{"formula": "five-coordinate site of GaF3(01-12)", "case": "reaction Ga(OH)* + 2 F* → Ga vacancy + GaF2(OH)(g) at a top Ga atom (originally bonded to 5 F), 2.01 nm² cell", "xc": "RPBE//r2SCAN+rVV10", "remark": "not checked against measurements", "ΔE_des of the etch product [eV]": 2.63}
{"formula": "HfF4(100) carrying one additional HfF4 formula unit", "case": "reaction Hf(HCOO)4* → Hf(HCOO)4(g) at the added Hf atom (originally bonded to 6 F), 1.52 nm² cell", "xc": "RPBE//r2SCAN+rVV10", "remark": "not checked against measurements", "ΔE_des of the etch product [eV]": 0.14}
{"formula": "AgCl(100)", "case": "reaction Ag(HCOO)* → Ag vacancy + Ag(HCOO)(g) at a top Ag atom (originally bonded to 4 Cl), 1.81 nm² cell", "xc": "HSE06-D3(BJ)//r2SCAN+rVV10", "remark": "not checked against measurements; the whole slab distorted, so it may not be the real surface", "ΔE_des of the etch product [eV]": 2.57}
{"formula": "LaCl3(10-10)", "case": "reaction La(C2H5)2* + Cl* → La vacancy + LaCl(C2H5)2(g) at a top La atom (originally bonded to 8 Cl), 1.96 nm² cell", "xc": "ωB97M-V//r2SCAN+rVV10", "remark": "not checked against measurements", "ΔE_des of the etch product [eV]": 4.98}
{"formula": "amorphous HfOF2", "case": "reaction HfI2* + 2 F* → Hf vacancy + HfF2I2(g) at a top Hf atom (originally bonded to 6 F), 1.39 nm² cell", "xc": "rev-vdW-DF2//r2SCAN+rVV10", "remark": "not checked against measurements; a state may be metastable; one site of one small amorphous model", "ΔE_des of the etch product [eV]": 1.97}
{"formula": "(110) surface of CuCl", "case": "reaction Cu(acac)* → Cu vacancy + Cu(acac)(g) at a top Cu atom (originally bonded to 3 Cl), 1.60 nm² cell", "xc": "rev-vdW-DF2//r2SCAN+rVV10", "remark": "not checked against measurements; the whole slab distorted, so it may not be the real surface", "ΔE_des of the etch product [eV]": 1.98}
{"formula": "YF3(010)", "case": "reaction YBr* + 2 F* → Y vacancy + YF2Br(g) at a top Y atom (originally bonded to 8 F), 1.66 nm² cell", "xc": "ωB97M-V//r2SCAN+rVV10", "remark": "not checked against measurements", "ΔE_des of the etch product [eV]": 6.56}
{"formula": "amorphous ZrF4", "case": "reaction ZrI4* → Zr vacancy + ZrI4(g) at a top Zr atom (originally bonded to 6 F), 1.39 nm² cell", "xc": "r2SCAN+rVV10", "remark": "not checked against measurements; one site of one small amorphous model", "ΔE_des of the etch product [eV]": 1.27}